First-principles data

compound; symmetry; case; functional; remark; result
TiTaB3; Cmcm; -; r2SCAN meta-GGA; -; magnetic moment 0.00 μB/atom
CaF2(111) on a PrNbO4(22-1) substrate; -; -; r2SCAN+rVV10; -; "work of separation 1.71 J/m2; smallest cross-interface atomic separation 2.35 Å; interface dipole barrier -0.696 eV"
Ta3Re3Co2B; P-62m, hexagonal; (21-31) slab; r2SCAN meta-GGA; -; surface energy σ 3.22 J/m2
interface of CaHfO3 with PbSnO3 grown on GdScO3(001); -; -; a dielectric-dependent hybrid + SOC; this method failed a lab check: barrier for electrons; conduction band offset (second layer relative to the first layer) -2.69 eV
Er in contact with ZnSe(001); -; -; r2SCAN with HSE06 band edges; "this method failed a lab check: a barrier's change between two contacts on one III–V crystal; this method failed a lab check: a barrier's change between two nitrides or other such compounds on Si or Ge; 4f levels left out"; "Φ_Bn 0.134 eV; Φ_Bp 2.16 eV"
interface of GaN with In0.1875Al0.4375Ga0.375N grown on GaN(0001); -; -; HSE06 + SOC; -; "conduction band offset (second layer relative to the first layer) -0.0263 eV; theoretical bandgap of the first layer 3.22 eV; theoretical bandgap of the second layer 3.27 eV"
NaB7C2; P4/mmm; -; r2SCAN+rVV10; -; magnetic moment 0.00 μB/atom
Ge(100) on a SiC2N4(100) substrate, fit 2; -; -; r2SCAN+rVV10; -; "work of separation 0.606 J/m2; smallest cross-interface atomic separation 1.89 Å; interface dipole barrier -0.563 eV"
ZnSe(110) on a CdCN2(01-12) substrate, fit 2; -; -; r2SCAN+rVV10; -; "work of separation 0.417 J/m2; smallest cross-interface atomic separation 2.07 Å; interface dipole barrier 0.368 eV"
Ca2NH; Fd-3m; -; G₀W₀@r2SCAN; -; "theoretical G0W0+SOC direct band gap 2.91 eV; theoretical direct QP gap minus fundamental QP gap (G_0W_0, SOC included) 0.03 eV"
Pt(111) on a RbI(110) substrate, fit 4; -; -; r2SCAN+rVV10; -; "smallest cross-interface atomic separation 2.67 Å; interface dipole barrier 2.12 eV"
Pb(100) on a cubic ZnS(110) substrate, fit 2; -; -; r2SCAN+rVV10; -; "smallest cross-interface atomic separation 2.88 Å; interface dipole barrier -0.887 eV"
Im-3m Nb(110) on Pnma GeS(100); -; -; r2SCAN+rVV10; -; "smallest cross-interface atomic separation 2.39 Å; interface dipole barrier 0.261 eV"
NaLi2LuF6; R3; -; r2SCAN meta-GGA; -; formation energy per atom -3.54 eV per atom
beta-tellurium(VI) oxide; -; -; derived from HSE06 and from an estimate of the branch point (r2SCAN+rVV10); -; shifted CNL position E_CNL − E_C 0.60 eV
NaBr(100) on a CaAgP(10-10) substrate; -; -; r2SCAN+rVV10; -; "work of separation 0.557 J/m2; smallest cross-interface atomic separation 2.84 Å; interface dipole barrier -0.00817 eV"
Ti3Si; I-4, tetragonal; -; r2SCAN meta-GGA; -; compression modulus 130 GPa
2D heterostructure PdSe2/MoSe2; -; -; r2SCAN+rVV10; -; "binding energy per unit area 16.1 meV/Å²; van der Waals gap 3.35 Å; interfacial dipole step ΔV 0.0290 eV"
Fm-3m Pt(111) on Fm-3m LuN(100); -; -; r2SCAN+rVV10 with HSE06 band edges; this method failed a lab check: a barrier's change between two metals on one substrate; "Φ_Bn 0.380 eV; Φ_Bp 0.684 eV"
La2BiO2(101)/CaAl4O7(110) interface; -; -; r2SCAN+rVV10 with HSE06 band edges; this method failed a lab check: a barrier's change between two metals on one substrate; "Φ_Bn 1.74 eV; Φ_Bp 4.13 eV"
BaCu2O2(001) on a GaP(110) substrate; -; -; r2SCAN+rVV10; -; "work of separation 1.06 J/m2; smallest cross-interface atomic separation 1.88 Å; interface dipole barrier -1.72 eV"
Na2AlSi3ON5; P31, trigonal; -; r2SCAN meta-GGA; -; magnetic moment 0.00 μB/atom
Lu4Nb5Mo3Ga6C6; Cm; -; DFT (PBEsol); -; "modulus of elasticity in shear 93 GPa; Young's modulus E 231 GPa"
interface of In0.75Ga0.25As0.8125Sb0.1875 with In0.25Al0.75As0.1875Sb0.8125 grown on InAs(001); -; -; HSE06 + SOC; -; "conduction band offset (second layer relative to the first layer) 1.28 eV; valence band offset (first layer relative to the second layer) -0.0613 eV; theoretical bandgap of the first layer 0.164 eV; theoretical bandgap of the second layer 1.38 eV"
Ar(100)/PdSe(001) heterostructure; -; -; r2SCAN+rVV10 with HSE06 band edges; -; "valence band offset (film relative to the substrate) -5.71 eV; conduction band offset (film relative to the substrate) 3.80 eV"
In0.5625Al0.1875Ga0.25As/GaAs0.5Sb0.5 on InP(001); -; -; HSE06 + SOC; -; "conduction band offset (second layer relative to the first layer) 0.320 eV; valence band offset (first layer relative to the second layer) -0.461 eV; theoretical bandgap of the first layer 0.882 eV; theoretical bandgap of the second layer 0.741 eV"
monolayer WSi2N4 on Mo(111); -; -; r2SCAN+rVV10; -; "unrelaxed separation energy per unit area 0.470 J/m2; equilibrium interlayer distance d_eq 2.82 Å; contact work function 4.10 eV; vacuum level change (sheet-covered minus bare surface) -0.995 eV"
GaAs0.5Sb0.5/AlAs on In0.05Ga0.95As(110); -; -; HSE06 + SOC; -; "conduction band offset (second layer relative to the first layer) 0.0524 eV; valence band offset (first layer relative to the second layer) 1.23 eV; theoretical bandgap of the first layer 0.705 eV; theoretical bandgap of the second layer 1.99 eV"
CaF2(111) on a K2PdCl6(111) substrate; -; -; r2SCAN+rVV10; -; "work of separation 0.401 J/m2; smallest cross-interface atomic separation 2.51 Å; interface dipole barrier 0.528 eV"
Mo(110) on a rhombohedral Al2O3(01-12) substrate, fit 2; -; -; r2SCAN+rVV10; this method failed a lab check: work of separation; work of separation 2.00 J/m2
ScSe(100)/Cs2S(100) interface; -; -; r2SCAN+rVV10 with HSE06 band edges; this method failed a lab check: a barrier's change between two metals on one substrate; "Φ_Bn 2.75 eV; Φ_Bp 0.463 eV"
CdTe(110) on a CdCl2(0001) substrate; -; -; r2SCAN+rVV10; -; "work of separation 0.143 J/m2; smallest cross-interface atomic separation 3.71 Å; interface dipole barrier 0.0535 eV"